Computed values

Q: What does r2SCAN+rVV10 give for monolayer MoS2 on a polar monolayer of CuInP2Se6 (2×2 on 1×1 cells, the polar layer strained to fit) (remark: not checked against measurements)?
A: The ε_biax(CuInP2Se6 layer) is -1.14 %, the magnitude of the electrostatic potential step across a lone CuInP2Se6 layer on this lattice is 0.375 V and the ε_biax(MoS2 layer) is 0.00 %.